Calculated properties

With OFR2, we obtain for a neutral Ti vacancy in AuTi3C (Pm-3m, cubic) (40-atom simulation cell, with respect to the elemental phases) (remark: doubtful: it includes the strain energy of another functional's geometry) a formation energy of 3.6 eV.
With PBEsol, we obtain for a neutral Ca vacancy in PdY2Ca (P4/mmm, tetragonal) (32-atom simulation cell, with respect to the elemental phases) a formation energy of 1.0 eV.
Calculations on a neutral Mg vacancy in AlAu5Mg (P4/mmm, tetragonal) (28-atom simulation cell, with respect to the elemental phases) with r2SCAN (remark: doubtful) yield a formation energy of 2.0 eV.
Calculations on neutral antisite Al on the Au sublattice in AlAg7Au3 (P3, trigonal) (33-atom simulation cell, with respect to the elemental phases) with PBEsol yield a formation energy of -0.4 eV.
With PBEsol, we obtain for a neutral O vacancy in YLa3O6 (P-6m2, hexagonal) (30-atom simulation cell, with respect to the elemental phases) a formation energy of 5.8 eV.
With N12, we obtain for a neutral W vacancy (site 1 of 2) in TaW2MoSe8 (Cm) (24-atom cell, from the pure elements) (remark: doubtful: it includes the strain energy of another functional's geometry) a formation energy of 4.8 eV.
With PBEsol, we obtain for a neutral interstitial H atom in Mo2TaTi (P4mm, tetragonal) (32-atom simulation cell, with respect to the elemental phases) a formation energy of -0.6 eV.
With MACE-MPA-0 (machine-learned potential), we obtain for a neutral Ti vacancy (next to 2 C and 4 N) in Ti4CrCN4 (C2/m) (30-atom cell, from the pure elements) (remark: not the ground state) a formation energy of 4.5 eV.
Calculations on a neutral Fe vacancy in FeRuTe4 (P2/m, monoclinic) (24-atom simulation cell, with respect to the elemental phases) with WC (remark: doubtful: it includes the strain energy of another functional's geometry) yield a formation energy of 1.6 eV.
Calculations on a neutral Ni vacancy in Ni2Cr (I4/mmm, tetragonal) (27-site supercell, μ_Ni at the Ni-rich limit) with r2SCAN+rVV10 (remark: doubtful: it includes the strain energy of another functional's geometry) yield a formation energy of 2.1 eV.
With MACE-MPA-0+D3(BJ) (machine-learned potential), we obtain for the neutral Pd self-interstitial in Zn2Pd3O8 (C2/m, monoclinic) (26-atom simulation cell, with respect to the elemental phases) a formation energy of 1.3 eV.
With r2SCAN+D3(BJ)-ATM, we obtain for a neutral Rb vacancy in RbBC4N4 (I41/a) (40-atom cell, from the pure elements) a formation energy of 7.8 eV.